Calculated properties

A Ga atom (bonded to 3 C, and to 3 W of the surface) of intact adsorbed GaMe3 on pristine W(110) (coverage 0.88 per nm²) was studied in r2SCAN on r2SCAN+rVV10 geometries (remark: at best metastable, as a reacted form is lower), where its Bader atomic charge q(Ga) in the electronic ground state equals 0.80 e, its Bader charge on core-ionised Ga, counting the hole's positive charge equals 0.87 e and its increase in the adsorbate's Bader electron population with the core hole (an overestimate of the charge transfer) equals 0.83.
A surface Ga atom (bonded to 3 O, and to Cl of the adsorbate; 0.1 Å below the adsorbate-free surface's top heavy atom; Ga-O 1.81 to 1.87 Å, Ga-adsorbate Cl 2.31 Å) beside reacted SiMe3Cl (split into C3H9Si (on O) and Cl (on Ga)) on bare β-Ga2O3(010) (coverage 0.73 per nm²) was studied in r2SCAN on r2SCAN+rVV10 geometries (remark: the surface is metastable, as it has a lower form; other products may be lower), where its Bader atomic charge q(Ga) in the electronic ground state equals 1.85 e and its Bader charge on core-ionised Ga, counting the hole's positive charge equals 2.21 e.
Vacancy-mediated Ga diffusion in elemental tantalum in Im-3m, No. 229 (on Ta's site, paired with a vacancy of Ta) was studied in r2SCAN meta-GGA, where its net atomic charge of Ga from Bader analysis, lowest-energy state equals -0.89 e, its Ga magnetic moment in the lowest-energy configuration equals 0 μB, its relaxation volume in the lowest-energy state equals -10.7 Å3 and its closest Ga-Ta contact in the lowest-energy structure equals 2.85 Å.
Within r2SCAN meta-GGA, an interstitial Ga atom (Ga(i)) in AlCTi2 in P6_3/mmc, No. 194 is found to have a Ga Bader charge of -2.17 e, a magnetic moment on the Ga atom of 0 μB, an Ω_rel of 10.5 Å3, a minimum Ga-Al distance of 2.36 Å and a minimum Ga-Ti distance of 2.84 Å.
Ga replacing Ti (Ga(Ti)) in titanium disilicide in Cmcm, No. 63 was studied in r2SCAN meta-GGA, where its Ga Bader charge equals 0.39 e, its magnetic moment on the Ga atom equals 0 μB, its Ω_rel equals 6.7 Å3, its minimum Ga-Si distance equals 2.57 Å and its minimum Ga-Ti distance equals 3.25 Å.
interstitial Ga in amorphous LaAlO3 (charge +3, mean over cells) was studied in r2SCAN meta-GGA (remark: a learned potential made the glass), where its Ga Bader charge, transition-state configuration of migration equals 1.85 e, its total magnetization at the diffusion saddle point equals 0.0 μB, its nearest-neighbour distance of Ga at the migration saddle point equals 1.79 Å and its strain energy of the glass at the transition state of migration equals 8.21 eV.
A Ga atom (bonded to 2 C, and to N of the surface) of intact adsorbed GaEt3 on bare (0001)-oriented β-Si3N4 surface (coverage 0.67 per nm²) was studied in r2SCAN on r2SCAN+rVV10 geometries (remark: the surface is metastable, as it has a lower form; partly dissociated, with a bond stretched by over 18%; at best metastable, as a reacted form is lower), where its Bader atomic charge q(Ga) in the electronic ground state equals 1.36 e, its Bader charge on core-ionised Ga, counting the hole's positive charge equals 1.61 e and its increase in the adsorbate's Bader electron population with the core hole (an overestimate of the charge transfer) equals 0.28.
The Ga–Se complex (Ga(As)–Se(As)) in zinc-blende gallium monoarsenide (charge -1, atom: Ga with 4 Ga at 2.35 to 2.37 Å, part of the defect) was studied in r2SCAN meta-GGA, where its ground-state q_Bader(Ga) equals -0.05 e and its change in Ga Bader charge relative to the perfect crystal equals -0.72 e.
A surface Ga atom (bonded to 3 N, and to Cl of the adsorbate; level with the adsorbate-free surface's top heavy atom) beside reacted HCl (split into Cl (on Ga) and H (on N)) on bare GaN(10-10) surface (coverage 1.01 per nm²) was studied in r2SCAN on r2SCAN+rVV10 geometries (remark: other products may be lower), where its Bader atomic charge q(Ga) in the electronic ground state equals 1.63 e and its Bader charge on core-ionised Ga, counting the hole's positive charge equals 1.95 e.
Ga on Ti's site in TiAlN2 in I41/amd (an ordered alloy) was studied in r2SCAN meta-GGA, where its Ga Bader charge equals 1.77 e, its magnetic moment on the Ga atom equals 0 μB, its Ω_rel equals 0.2 Å3 and its minimum Ga-N distance equals 2.05 Å.
Within r2SCAN meta-GGA, interstitial Ga in amorphous ZrO2 (charge +3, mean over cells' lowest sites) (remark: a learned potential made the glass) is found to have a q_Bader(Ga) of 1.97 e and a total spin magnetic moment of 0.0 μB.